## Ca6Mg2O (Fm-3m), (111) surface, 11.7 Å film
HISS results
remark: doubtful: it includes the strain energy of another functional's geometry
surface energy: 0.61 J/m²

## Ti5WCo4(101) surface (P4/mmm), 11.8-Å-thick slab
PBEsol results
surface energy: 2.88 J/m²

## CaZnGe(11-20) surface (P63/mmc), 8.5-Å-thick slab
r2SCAN results
surface energy: 1.12 J/m²

## Fe4Co3(0001) surface (R-3m), 11.3-Å-thick slab
PET-OMat-S (machine-learned potential) results
surface energy: 2.50 J/m²

## Ni7Ge2Si(100) surface (I4/mmm), 3.6-Å-thick slab
r2SCAN results
surface energy: 1.86 J/m²

## Pd3Cu2(101) surface (P4/mmm), 10.8-Å-thick slab
SG4 results
remark: doubtful: it includes the strain energy of another functional's geometry
surface energy: 1.94 J/m²

## Ru2CoAl2 (I4/mmm), (001) surface, 14.0 Å film
PBEsol results
surface energy: 1.42 J/m²

## Y2Cu2Ga(100) surface (Immm), 8.2-Å-thick slab
LDA results
remark: doubtful: it includes the strain energy of another functional's geometry
surface energy: 1.65 J/m²

## TiNi2Al5 (I4/mmm), (100) surface, 9.8 Å film
r2SCAN+rVV10 results
surface energy: 2.11 J/m²

## KRh2P2 (I4/mmm), (100) surface, 3.9 Å film
SevenNet-0 (machine-learned potential) results
surface energy: 0.93 J/m²

## NaGeSb(10-10) surface (P63mc), 10.4-Å-thick slab
r2SCAN results
remark: doubtful: it includes the strain energy of another functional's geometry
surface energy: 0.73 J/m²

## RhSnTe(110) surface (P21/c), 8.8-Å-thick slab
HISS+SOC results
remark: doubtful: it includes the strain energy of another functional's geometry
surface energy: 1.19 J/m²

## SrCaGa2 (Amm2), (010) surface, 6.2 Å film
HSE06 results
remark: doubtful: it includes the strain energy of another functional's geometry
surface energy: 0.63 J/m²

## Au8In (C2/m), (100) surface, 12.9 Å film
LDA results
remark: doubtful: it includes the strain energy of another functional's geometry
surface energy: 1.65 J/m²

## LaPd2Sb2(100) surface (P4/nmm), 7.0-Å-thick slab
MACE-MPA-0 (machine-learned potential) results
surface energy: 0.75 J/m²

## BaZnO2 (Pnma), (100) surface, 9.0 Å film
r2SCAN results
surface energy: 1.03 J/m²

## La4YCu5 (P4/mmm), (110) surface, 7.5 Å film
HSE06 results
remark: doubtful: it includes the strain energy of another functional's geometry
surface energy: 0.88 J/m²

## CuGe2As3 (Cc), (010) surface, 17.8 Å film
PET-OMAD-S (machine-learned potential) results
surface energy: 0.63 J/m²

## B2 AlY(110) surface, 12.6-Å-thick slab
LDA results
remark: doubtful: it includes the strain energy of another functional's geometry
surface energy: 1.33 J/m²

## Hf4Fe(100) surface (I4/m), 11.5-Å-thick slab
HSE06 results
remark: doubtful: it includes the strain energy of another functional's geometry
surface energy: 2.16 J/m²

## Cs2MnBr6(111) surface (Fm-3m), 12.2-Å-thick slab
PBEsol+U results
remark: doubtful: it includes the strain energy of another functional's geometry
surface energy: 0.07 J/m²

## V11Pt(001) surface (Immm), 18.7-Å-thick slab
r2SCAN+SOC results
remark: doubtful: it includes the strain energy of another functional's geometry
surface energy: 3.06 J/m²

## Sc3As2S (Immm), (010) surface, 5.3 Å film
HSE06 results
remark: doubtful: it includes the strain energy of another functional's geometry
surface energy: 0.68 J/m²

## RuCuZn2(11-20) surface (R-3m), 13.4-Å-thick slab
r2SCAN results
surface energy: 1.74 J/m²